Q: What does RPBE ΔSCF on r²SCAN+rVV10 geometries give for a surface Co atom (bonded to H and 9 Co, and to Si of the adsorbate; 0.1 Å above the adsorbate-free surface's top heavy atom; one of 6 alike) beside intact adsorbed trisilylamine on clean Co(0001) surface (coverage 1.19 per nm²) (remark: its lab check passed, but had no case like this; at best metastable, as a reacted form is lower; about the mean of a spin-split line)?
A: The binding energy offset of the cobalt 2p3/2 photoemission peak from the substrate's own peak is 0.03 eV.

Task: estimate the RPBE on rescaled r²SCAN geometries result for a free-standing 1.19 nm thick (110) film of ScAl [Pm-3m] (5 atomic layers, 300 K, current along [1-10]) (remark: not checked against measurements).
Answer: ballistic-limit G/W 5.59 G₀/nm, G_ballistic/A 0.359 ×10¹⁵ S/m², Sharvin conductance per unit area relative to the bulk value 0.925 and relative conductivity σ/σ_bulk (constant-τ approximation, same τ for both) 0.676

Task: estimate the r²SCAN result for a Pt interstitial (Pt(i)) in ScAl7N8 [Cm] (an ordered alloy) (remark: this charge state isn't settled).
Answer: platinum Bader net charge at a total defect charge of +4 0.76 e, platinum Bader net charge at a total defect charge of +1 -0.45 e, platinum Bader net charge at a total defect charge of 0 -0.78 e and platinum Bader net charge at a total defect charge of -2 -1.73 e

Q: What does ωB97M-V/SMD//B3LYP-D4 give for the aqueous cleavage of the Si-Ge bond of SiH3-GeH3 (a cluster model of SiGe) by acid hydrolysis with H3O⁺ (3 further explicit waters, etchant at 1 mol/L, direct path with no adduct) (remark: this method missed its lab check; probably too high, as the hydronium must stay beside the bond; ωB97M-V's barriers for Ge and SiGe are far above those from measured etch rates)?
A: The ΔG‡ component at 25 °C from the electronic energy in vacuum is 215.8 kJ mol⁻¹, the ΔΔG‡_solv (continuum model, 25 °C) is -107.7 kJ mol⁻¹, the ZPE part of the Gibbs barrier (25 °C) is -0.8 kJ mol⁻¹, the ΔH_therm contribution to ΔG‡(25 °C) is -3.9 kJ mol⁻¹ and the entropic component of the activation free energy (−TΔS, 25 °C) is 55.4 kJ mol⁻¹.

Task: estimate the r²SCAN with semicore states result for a Zn atom (bonded to 4 O at 1.92 to 2.07 Å) in amorphous In-Zn oxide (In:Zn = 1:2) (defect-free, quenched sample 5) (remark: such values missed their lab check; a learned potential made the glass).
Answer: zinc-67 quadrupolar coupling C_Q 21.9 MHz

Q: What does r²SCAN give for the Ti-H pair (Ti(Mg)–H(i)) in MgO (charge +1, atom: Mg with 1 H at 1.92 Å and 6 O at 2.05 to 2.26 Å, 1.9 Å from the defect)?
A: The ground-state Bader charge of Mg is 1.67 e and the Δq_Bader(Mg) relative to the pristine bulk is 0.00 e.

Q: What does r²SCAN+rVV10 give for the reaction Y* + 3 HCl(g) + 2 PMe3(g) → Y vacancy holding 3 H + YCl3(PMe3)2(g) at a top Y atom (originally bonded to 5 O) on bare bixbyite Y2O3(111) surface (1.94 nm² cell) (remark: not checked against measurements)?
A: The energy of the overall reaction per atom removed is -2.81 eV.

Q: What does HSE give for a Mn-on-B substitution (MnB) in BN [F-43m] (charge -1, spin 5/2, about Td symmetry, nucleus: B with 4 N at 1.56 to 1.57 Å, 4.44 Å from the atom with the most spin, mean of 12 alike)?
A: The ¹¹B nuclear quadrupole coupling eQV_zz/h is 0.07 MHz and the spin density integrated over the atom's Voronoi cell is 0.000 electrons.

Q: What does r²SCAN+rVV10 give for the removal of one surface atom as GaCl3(g) on surface obtained from bare a-InGaZnO4 by exchanging 6.0 O per nm² for 2 Cl apiece (1.16 nm² cell) (remark: not checked against measurements; a rebuilt layer, which a real surface needn't reach; an upper bound; one patch of a glass that a learned potential made)?
A: The energy cost of removal at the easiest site found, with any ligands abstracted from the surface is 0.85 eV.

Task: estimate the DD-r²SCAN result for the Ca-H pair (Ca(Zr)–H(i)) in m-ZrO2 (in its lowest form at each charge) (remark: the pair may not be bound; not checked against measurements).
Answer: P_min (q = -3, EF at VBM), lowest principal value of the elastic dipole tensor Pij (P > 0 for expansion) 8.8 eV, second-largest principal value of the elastic dipole tensor Pij at q = -3 with the Fermi level at the valence band edge (positive sign for expansion) 12.9 eV and largest principal value of the elastic dipole tensor in charge state -3 with the Fermi level at the VBM (positive for lattice expansion) 24.3 eV

Task: estimate the harmonic transition-state theory on optB88-vdW//rev-vdW-DF2 result for scission of surface-bound RhO(CH2CHCHCH2) into surface-bound RhO and CH2CHCHCH2 on Rh(100) (remark: the same calculation in rev-vdW-DF2 missed its lab check on barriers).
Answer: log10(k1/s⁻¹), forward step, T = 200 °C 8.6, log10(k1/s⁻¹), forward step, T = 300 °C 9.3, log10(k1/s⁻¹), forward step, T = 400 °C 9.8 and log10 of the backward rate constant in site⁻¹ s⁻¹ at 300 °C and unit coverages 8.8

Q: What does PBEsol with a finer k-mesh on r²SCAN+rVV10 geometries give for a shorted metal-ferroelectric-metal structure of Pca2_1 ZrO2(001) with W(110) as top and bottom electrodes (8 cation planes thick, bcc W strained to fit the film, abrupt single-domain model, polarization counted from cubic fluorite, with 1/2 O added and 1/2 H added for each outermost cation at its top interface, polarized toward the top interface) (remark: the same calculation in HSE06 missed its lab check)?
A: The electron barrier height for polarization directed away from the interface is 1.29 eV, the n-type SBH (polarization into the interface) is 1.11 eV, the φBp at the interface where P points from the electrode into the film is 2.57 eV and the hole barrier Φh at the interface with positive bound polarization charge is 2.75 eV.